r2SCAN (on a learned potential's structures, which DFT didn't relax again where its forces were small, with any size correction from that potential's own relaxations) run on Sr5Al6 (space group P-6m2), ion: N, by: interstitial, directions: 1 finished: interstitial N migration barrier along the lowest-energy path = 1.13 eV
r2SCAN (on a learned potential's structures, which DFT didn't relax again where its forces were small, with any size correction from that potential's own relaxations) run on BaMg6Ge2 (space group P4/mmm), ion: N, by: interstitial, directions: 1 finished: interstitial N migration barrier along the lowest-energy path = 1.38 eV